Calculated properties

Q: What does r2SCAN give for Sr2ZnGa5 in Cmcm?
A: The imaginary part of the interband dielectric function at 3 eV is 18 and the imaginary part of the interband dielectric function at 5 eV is 5.0.

Q: What does r2SCAN give for MgPdSn3 in C2/m?
A: The imaginary part of the interband dielectric function at 3 eV is 14 and the imaginary part of the interband dielectric function at 5 eV is 4.9.

Task: estimate the r2SCAN result for Rh4Ir2Pd in R-3m.
Answer: imaginary part of the interband dielectric function at 3 eV 15 and imaginary part of the interband dielectric function at 5 eV 4.1

Task: estimate the r2SCAN result for NbPd6Au5 in Cmmm.
Answer: imaginary part of the interband dielectric function at 3 eV 15 and imaginary part of the interband dielectric function at 5 eV 5.6

Q: What does r2SCAN give for TiNi2Pd3 in Cmmm?
A: The imaginary part of the interband dielectric function at 0.5 eV is 66, the imaginary part of the interband dielectric function at 0.75 eV is 45, the imaginary part of the interband dielectric function at 1 eV is 43, the imaginary part of the interband dielectric function at 1.25 eV is 41, the imaginary part of the interband dielectric function at 1.5 eV is 41 and the imaginary part of the interband dielectric function at 2 eV is 34.

Q: What does r²SCAN+rVV10 give for CuIn2Te4 in C2/m?
A: The imaginary part of the interband dielectric function at 0.5 eV is 9.4, the imaginary part of the interband dielectric function at 0.75 eV is 12, the imaginary part of the interband dielectric function at 1 eV is 11, the imaginary part of the interband dielectric function at 1.25 eV is 8.7, the imaginary part of the interband dielectric function at 1.5 eV is 9.0 and the imaginary part of the interband dielectric function at 2 eV is 7.5.

Q: What does r2SCAN give for Ca3Pd6In2 in Im-3m?
A: The imaginary part of the interband dielectric function at 0.5 eV is 75, the imaginary part of the interband dielectric function at 0.75 eV is 35, the imaginary part of the interband dielectric function at 1 eV is 20, the imaginary part of the interband dielectric function at 1.25 eV is 25, the imaginary part of the interband dielectric function at 1.5 eV is 20 and the imaginary part of the interband dielectric function at 2 eV is 16.

Task: estimate the r2SCAN result for CaNiPdGa2 in I-4m2.
Answer: imaginary part of the interband dielectric function at 3 eV 7.8 and imaginary part of the interband dielectric function at 5 eV 5.2

Q: What does r2SCAN give for Tb2Ru3Ge5 in Ibam?
A: The imaginary part of the interband dielectric function at 3 eV is 15 and the imaginary part of the interband dielectric function at 5 eV is 12.

Q: What does r2SCAN give for Mg8PdCu2 in Immm?
A: The imaginary part of the interband dielectric function at 3 eV is 7.2 and the imaginary part of the interband dielectric function at 5 eV is 2.3.

Task: estimate the r2SCAN result for La6AgSn in I4/mmm.
Answer: imaginary part of the interband dielectric function at 0.5 eV 97, imaginary part of the interband dielectric function at 0.75 eV 68, imaginary part of the interband dielectric function at 1 eV 52, imaginary part of the interband dielectric function at 1.25 eV 41, imaginary part of the interband dielectric function at 1.5 eV 32 and imaginary part of the interband dielectric function at 2 eV 22

Task: estimate the r2SCAN result for NiPdGe2 in P2_1/m.
Answer: imaginary part of the interband dielectric function at 3 eV 16 and imaginary part of the interband dielectric function at 5 eV 11

Task: estimate the r2SCAN result for Ti4CN in P21/c.
Answer: imaginary part of the interband dielectric function at 3 eV 13 and imaginary part of the interband dielectric function at 5 eV 7.7

Task: estimate the r2SCAN result for CaLaAuGa in F-43m.
Answer: imaginary part of the interband dielectric function at 3 eV 4.7 and imaginary part of the interband dielectric function at 5 eV 5.0

Q: What does r2SCAN give for Ti4FeN2 in Cmcm?
A: The imaginary part of the interband dielectric function at 3 eV is 18 and the imaginary part of the interband dielectric function at 5 eV is 9.6.

Q: What does r2SCAN give for Th2ZrB6C3 in P6/mmm?
A: The imaginary part of the interband dielectric function at 3 eV is 12 and the imaginary part of the interband dielectric function at 5 eV is 8.4.

Task: estimate the r2SCAN result for V4WCr3 in Pmmm.
Answer: imaginary part of the interband dielectric function at 0.5 eV 63, imaginary part of the interband dielectric function at 0.75 eV 35, imaginary part of the interband dielectric function at 1 eV 28, imaginary part of the interband dielectric function at 1.25 eV 17, imaginary part of the interband dielectric function at 1.5 eV 18 and imaginary part of the interband dielectric function at 2 eV 26

Task: estimate the r2SCAN result for Sc3RuIn3Ge2 in P-62m.
Answer: imaginary part of the interband dielectric function at 3 eV 24 and imaginary part of the interband dielectric function at 5 eV 9.6

Q: What does r²SCAN+rVV10 give for BeZrTe in Cmmm?
A: The imaginary part of the interband dielectric function at 3 eV is 9.6 and the imaginary part of the interband dielectric function at 5 eV is 10.

Q: What does r2SCAN give for Ca2Pd4Ga3 in Cmce?
A: The imaginary part of the interband dielectric function at 0.5 eV is 106, the imaginary part of the interband dielectric function at 0.75 eV is 67, the imaginary part of the interband dielectric function at 1 eV is 38, the imaginary part of the interband dielectric function at 1.25 eV is 28, the imaginary part of the interband dielectric function at 1.5 eV is 22 and the imaginary part of the interband dielectric function at 2 eV is 13.

Q: What does r2SCAN give for La2RuIn3 in P6_3/mmc?
A: The imaginary part of the interband dielectric function at 0.5 eV is 34, the imaginary part of the interband dielectric function at 0.75 eV is 45, the imaginary part of the interband dielectric function at 1 eV is 37, the imaginary part of the interband dielectric function at 1.25 eV is 27, the imaginary part of the interband dielectric function at 1.5 eV is 26 and the imaginary part of the interband dielectric function at 2 eV is 27.

Q: What does r2SCAN give for Zr2Au4Zn3 in C2/m?
A: The imaginary part of the interband dielectric function at 0.5 eV is 59, the imaginary part of the interband dielectric function at 0.75 eV is 36, the imaginary part of the interband dielectric function at 1 eV is 31, the imaginary part of the interband dielectric function at 1.25 eV is 26, the imaginary part of the interband dielectric function at 1.5 eV is 24 and the imaginary part of the interband dielectric function at 2 eV is 22.

Task: estimate the r2SCAN result for Au6In2Si in R-3m.
Answer: imaginary part of the interband dielectric function at 0.5 eV 92, imaginary part of the interband dielectric function at 0.75 eV 63, imaginary part of the interband dielectric function at 1 eV 53, imaginary part of the interband dielectric function at 1.25 eV 46, imaginary part of the interband dielectric function at 1.5 eV 38 and imaginary part of the interband dielectric function at 2 eV 19

Q: What does r2SCAN give for Sc2IrPt in Fm-3m?
A: The imaginary part of the interband dielectric function at 0.5 eV is 94, the imaginary part of the interband dielectric function at 0.75 eV is 38, the imaginary part of the interband dielectric function at 1 eV is 18, the imaginary part of the interband dielectric function at 1.25 eV is 13, the imaginary part of the interband dielectric function at 1.5 eV is 9.5 and the imaginary part of the interband dielectric function at 2 eV is 6.4.